orthorhombic Ga₃Cu₂Hf₂ (Cmcm), interstitial He (Heᵢ) | r2SCAN (remark: in a cell of 28 atoms) | binding energy E_b of one inserted He atom: -2.67 eV | relaxation volume Ω_rel of an interstitial helium atom: 8.2 Å3
cubic Ta₂Sc₆C₇ (Fm-3m), interstitial He (Heᵢ) | r2SCAN | binding energy E_b of one inserted He atom: -0.66 eV | relaxation volume Ω_rel of an interstitial helium atom: 1.8 Å3 | net spin moment change of the simulation cell after inserting one helium atom: -0.79 Bohr magnetons
monoclinic Ta₂Hf₂N₅ (C2/m), interstitial He (Heᵢ) | r2SCAN | binding energy E_b of one inserted He atom: -0.95 eV | relaxation volume Ω_rel of an interstitial helium atom: 1.7 Å3 | net spin moment change of the simulation cell after inserting one helium atom: 0.00 Bohr magnetons
tetragonal Pd₆TaNa (P4/mmm), interstitial He (Heᵢ) | r2SCAN (remark: with one Pd atom pushed out of its site) | binding energy E_b of one inserted He atom: -1.02 eV | relaxation volume Ω_rel of an interstitial helium atom: 40.3 Å3
monoclinic Zr₅AsP₃ (Cm), interstitial He (Heᵢ) | r2SCAN | binding energy E_b of one inserted He atom: -1.42 eV | relaxation volume Ω_rel of an interstitial helium atom: 10.7 Å3 | net spin moment change of the simulation cell after inserting one helium atom: 0.00 Bohr magnetons
monoclinic Hf₉C₆Sb₂ (C2/m), interstitial He (Heᵢ) | r2SCAN | binding energy E_b of one inserted He atom: -0.51 eV | relaxation volume Ω_rel of an interstitial helium atom: -0.2 Å3 | net spin moment change of the simulation cell after inserting one helium atom: -0.74 Bohr magnetons
rhombohedral magnesium tantalate (R3), interstitial He (Heᵢ) | r2SCAN (remark: in a cell of 18 atoms) | binding energy E_b of one inserted He atom: -0.37 eV | relaxation volume Ω_rel of an interstitial helium atom: 3.2 Å3
α-silicon nitride (P31c), interstitial He (Heᵢ) | r2SCAN | binding energy E_b of one inserted He atom: -0.38 eV | relaxation volume Ω_rel of an interstitial helium atom: 0.9 Å3 | net spin moment change of the simulation cell after inserting one helium atom: 0.00 Bohr magnetons
tetragonal PaLuO₄ (P4/mmm), interstitial He (Heᵢ) | r2SCAN | binding energy E_b of one inserted He atom: -0.92 eV | relaxation volume Ω_rel of an interstitial helium atom: 2.0 Å3 | net spin moment change of the simulation cell after inserting one helium atom: 0.00 Bohr magnetons
monoclinic Pt₃Pd₃Na₂GeSi₃ (Cm), interstitial He (Heᵢ) | r2SCAN (remark: in a cell of 12 atoms) | binding energy E_b of one inserted He atom: -0.77 eV | relaxation volume Ω_rel of an interstitial helium atom: 2.8 Å3
Ba2Zr7O16 (P-31c), interstitial He | r2SCAN (remark: in a cell of 50 atoms) | binding energy E_b of one inserted He atom: -0.84 eV | relaxation volume Ω_rel of an interstitial helium atom: 2.2 Å3
cubic Al₈Pd₇ (Pm-3m), interstitial He (Heᵢ) | r2SCAN (remark: in a cell of 15 atoms) | binding energy E_b of one inserted He atom: -1.40 eV | relaxation volume Ω_rel of an interstitial helium atom: 4.1 Å3
trigonal Zr₆N (P-31m), interstitial He (Heᵢ) | r2SCAN | binding energy E_b of one inserted He atom: -2.36 eV | relaxation volume Ω_rel of an interstitial helium atom: 6.6 Å3 | net spin moment change of the simulation cell after inserting one helium atom: 0.00 Bohr magnetons
tetragonal LaVO4 (I41/amd), interstitial He | r2SCAN | binding energy E_b of one inserted He atom: -0.68 eV | relaxation volume Ω_rel of an interstitial helium atom: 2.5 Å3 | net spin moment change of the simulation cell after inserting one helium atom: 0.00 Bohr magnetons
rhombohedral Y₂N (R-3m), interstitial He (Heᵢ) | r2SCAN | binding energy E_b of one inserted He atom: -1.46 eV | relaxation volume Ω_rel of an interstitial helium atom: 3.7 Å3 | net spin moment change of the simulation cell after inserting one helium atom: 0.96 Bohr magnetons
monoclinic TaMg₅Cu₃N₆ (C2), interstitial He (Heᵢ) | r2SCAN | binding energy E_b of one inserted He atom: -0.28 eV | relaxation volume Ω_rel of an interstitial helium atom: 0.9 Å3 | net spin moment change of the simulation cell after inserting one helium atom: 0.00 Bohr magnetons
monoclinic strontium metaniobate, interstitial He (Heᵢ) | r2SCAN | binding energy E_b of one inserted He atom: -0.37 eV | relaxation volume Ω_rel of an interstitial helium atom: 2.4 Å3 | net spin moment change of the simulation cell after inserting one helium atom: 0.00 Bohr magnetons
trigonal Al₂Pt₂Ir₃Zr₂RbAs₂ (P-3m1), interstitial He (Heᵢ) | r2SCAN (remark: in a cell of 36 atoms) | binding energy E_b of one inserted He atom: -0.47 eV | relaxation volume Ω_rel of an interstitial helium atom: 6.0 Å3
Al2TiO5 (C2/c), interstitial He | r2SCAN | binding energy E_b of one inserted He atom: -1.77 eV | relaxation volume Ω_rel of an interstitial helium atom: 3.5 Å3 | net spin moment change of the simulation cell after inserting one helium atom: 0.00 Bohr magnetons
monoclinic GeSi₂N₄ (P2₁/m), interstitial He (Heᵢ) | r2SCAN | binding energy E_b of one inserted He atom: -0.39 eV | relaxation volume Ω_rel of an interstitial helium atom: 0.6 Å3 | net spin moment change of the simulation cell after inserting one helium atom: 0.00 Bohr magnetons
hexagonal Ge₂Ta₉S₆ (P-62m), interstitial He (Heᵢ) | r2SCAN | binding energy E_b of one inserted He atom: -0.06 eV | relaxation volume Ω_rel of an interstitial helium atom: 1.2 Å3 | net spin moment change of the simulation cell after inserting one helium atom: 0.00 Bohr magnetons
triclinic V₂CuO₅ (P-1), interstitial He (Heᵢ) | r2SCAN | binding energy E_b of one inserted He atom: -0.32 eV | relaxation volume Ω_rel of an interstitial helium atom: 0.5 Å3 | net spin moment change of the simulation cell after inserting one helium atom: 0.00 Bohr magnetons
hexagonal AlTaHf₂C₂ (P6₃/mmc), interstitial He (Heᵢ) | r2SCAN | binding energy E_b of one inserted He atom: -2.10 eV | relaxation volume Ω_rel of an interstitial helium atom: 4.7 Å3 | net spin moment change of the simulation cell after inserting one helium atom: 0.00 Bohr magnetons
orthorhombic Ta₂Sc₅N₈ (Cmcm), interstitial He (Heᵢ) | r2SCAN | binding energy E_b of one inserted He atom: -2.36 eV | relaxation volume Ω_rel of an interstitial helium atom: 8.2 Å3 | net spin moment change of the simulation cell after inserting one helium atom: 0.00 Bohr magnetons